Calculated properties

HSE06 gives interstitial In near the interface of amorphous Al2O3 on amorphous InGa3Zn2O8 (5.7 Å into the amorphous InGa3Zn2O8 from interface 2, bonded to 6 O at charge +3, bonded to 1 In + 3 O at charge +1) (remark: one site in one model; one charge is only metastable; the glass itself may hold the carrier; not converged with the cell's size; this method missed its lab check) a thermodynamic charge-state transition energy (+3/+2) measured from the valence band top of amorphous InGa3Zn2O8 of 3.60 eV, a conduction band minimum of amorphous InGa3Zn2O8 minus the (+3/+2) charge transition level of -0.74 eV, a thermodynamic charge-state transition energy (+3/+2) measured from the valence band top of amorphous Al2O3 of 3.19 eV, a conduction band minimum of amorphous Al2O3 minus the (+3/+2) charge transition level of 2.24 eV, a thermodynamic charge-state transition energy (+3/+1) measured from the valence band top of amorphous InGa3Zn2O8 of 3.03 eV and a conduction band minimum of amorphous InGa3Zn2O8 minus the (+3/+1) charge transition level of -0.17 eV. HISS gives O interstitial near the amorphous HfO2/amorphous InGa3Zn2O8 interface (0.1 Å inward from interface 2 in amorphous HfO2, bonded to 1 In + 2 O at q = +2 and to 2 Ga + 1 In + 1 Zn at q = -2) (remark: one site in one model; the glass itself may hold the carrier; the defect moves or rebonds away from this site; its depth differs with its charge; the same calculation in HSE06 missed its lab check) a thermodynamic charge-state transition energy (+2/+1) measured from the valence band top of amorphous InGa3Zn2O8 of 0.98 eV.